DFT results

[HSE06 on r2SCAN geometries] amorphous-phase In2O3, O atom (bonded to 3 In; 2.46 Å from the defect) at interstitial H (charge -1; as a hydroxyl; nearest metals In at 2.6 Å, In at 2.7 Å, In at 2.7 Å, In at 3.2 Å and In at 3.2 Å) (remark: such values missed their lab check; a learned potential made the glass; it may ionize in a larger cell; metals trap two of the electrons, and in HSE06 such forms are almost never as stable as charge +1; includes a lasting rearrangement of the glass): quadrupole coupling C_Q of ¹⁷O = 2.91 MHz
[r2SCAN with semicore states] amorphous InGaZnO4 quenched at 270 K/ps, O atom (bonded to 2 Ga and 2 Zn at 1.88 to 2.43 Å), quenched, defect-free, sample ID 4 (remark: such values missed their lab check; a learned potential made the glass): quadrupole coupling C_Q of ¹⁷O = 4.58 MHz
[LAK on r2SCAN geometries] a-In–Ga–Zn–O with cation ratio In:Ga:Zn = 1:3:6, O atom (bonded to 3 Ga; 2.87 Å from the defect) at an O vacancy holding two H (charge 0; as two H on metals; the missing O was bonded to 1 Ga and 3 Zn; nearest metals Ga at 1.9 Å, Zn at 2.0 Å, Zn at 2.0 Å, Zn at 2.3 Å and Ga at 3.4 Å) (remark: such values missed their lab check; a learned potential made the glass): quadrupole coupling C_Q of ¹⁷O = 5.70 MHz
[r2SCAN] amorphous In-Ga mixed oxide with a molar In-to-Ga ratio of 1:1, O atom (bonded to 2 In and 2 Ga at 1.95 to 2.65 Å), quenched, defect-free, sample ID 1 (remark: such values missed their lab check; a learned potential made the glass): quadrupole coupling C_Q of ¹⁷O = 3.36 MHz, field-gradient asymmetry η = 0.88
[HSE06 on r2SCAN geometries] amorphous In-Ga-Zn oxide (In:Ga:Zn = 1:3:2), O atom (bonded to 2 In and 1 Ga; 3.19 Å from the defect) at an O vacancy (charge 0; the missing O was bonded to 1 In, 1 Ga and 1 Zn; nearest metals Zn at 1.5 Å, Ga at 1.6 Å, In at 2.5 Å, Ga at 3.1 Å and Ga at 3.1 Å) (remark: such values missed their lab check; a learned potential made the glass): quadrupole coupling C_Q of ¹⁷O = 5.21 MHz
[r2SCAN] amorphous Ga2O3, O atom (bonded to 3 Ga at 1.87 to 1.95 Å), defect-free, quenched sample 4 (remark: such values missed their lab check; a learned potential made the glass): quadrupole coupling C_Q of ¹⁷O = 5.91 MHz, field-gradient asymmetry η = 0.65
[r2SCAN] a-In–Ga–Zn–O with cation ratio In:Ga:Zn = 2:3:1, O atom (bonded to 2 In and 1 Ga at 1.86 to 2.20 Å), quenched, defect-free, sample ID 1 (remark: such values missed their lab check; a learned potential made the glass; the sign means little, as η is near 1): quadrupole coupling C_Q of ¹⁷O = 4.36 MHz, field-gradient asymmetry η = 0.99
[HSE06 on r2SCAN geometries] amorphous In-Ga mixed oxide with a molar In-to-Ga ratio of 1:5, O atom (bonded to 3 Ga; 3.70 Å from the defect) at an O vacancy holding one H (charge -1; as H on metal; the missing O was bonded to 1 In and 2 Ga; nearest metals Ga at 1.9 Å, In at 2.0 Å, Ga at 2.4 Å, Ga at 3.4 Å and Ga at 3.6 Å) (remark: such values missed their lab check; a learned potential made the glass; metals trap two of the electrons, and in HSE06 such forms are almost never as stable as charge +1): quadrupole coupling C_Q of ¹⁷O = 6.05 MHz
[HSE06 on r2SCAN geometries] amorphous In-Zn oxide (In:Zn = 1:3), O atom (bonded to 4 Zn; to 3 Zn without the defect; 3.12 Å from the defect) at interstitial H (charge +1; as a hydroxyl; nearest metals Zn at 2.3 Å, In at 2.5 Å, Zn at 2.7 Å, Zn at 2.7 Å and Zn at 2.8 Å) (remark: such values missed their lab check; a learned potential made the glass; includes a lasting rearrangement of the glass): quadrupole coupling C_Q of ¹⁷O = -1.96 MHz
[HSE06 on r2SCAN geometries] a-In–Ga–Zn–O with cation ratio In:Ga:Zn = 4:2:3, O atom (neighbours Ga at 1.94 Å (which has 5 O), Zn at 1.96 Å (4 O), In at 2.21 Å (6 O), In at 2.25 Å (5 O); 2.45 Å from the defect) at an O vacancy (charge 0; the missing O was bonded to 3 In and 1 Zn; nearest metals In at 1.9 Å, In at 2.2 Å, Zn at 2.3 Å, In at 2.3 Å and Zn at 3.2 Å) (remark: such values missed their lab check; a learned potential made the glass; it may ionize in a larger cell; the sign means little, as η is near 1): quadrupole coupling C_Q of ¹⁷O = 2.68 MHz, field-gradient asymmetry η = 0.84
[HSE06 on r2SCAN geometries] a-In–Ga–Zn–O with cation ratio In:Ga:Zn = 1:1:2, O atom (bonded to 1 In and 3 Zn at 1.88 to 2.38 Å), quenched, defect-free, sample ID 6 (remark: such values missed their lab check; a learned potential made the glass): quadrupole coupling C_Q of ¹⁷O = 1.17 MHz
[LAK on r2SCAN geometries] a-In–Ga–Zn–O with cation ratio In:Ga:Zn = 1:1:4, O atom (bonded to 1 Ga and 2 Zn at 1.81 to 2.02 Å), quenched, defect-free, sample ID 2 (remark: such values missed their lab check; a learned potential made the glass): quadrupole coupling C_Q of ¹⁷O = -4.05 MHz